Task: estimate the result of a mean-field microkinetic model on rev-vdW-DF2 (worse than guessing on published processes) for thermal ALD of Ir on Ir(100) from Ir(hfac)(CO)2, then CH3OH (doses: 10 Pa for 2 s then 100 Pa for 10 s, with 5 s purges, hfac: hexafluoroacetylacetonate) (remark: this model missed its lab check; the model has no sink for the precursor's carbon, so any that stays limits growth; no growth of Ir, with solid C favoured; that may be false, as this functional puts deposition too far uphill).
Answer: net Ir growth per cycle (100 °C) 0.00 atoms/nm², net Ir growth per cycle (200 °C) 0.00 atoms/nm², net Ir growth per cycle (300 °C) 0.00 atoms/nm² and net Ir growth per cycle (400 °C) 0.00 atoms/nm²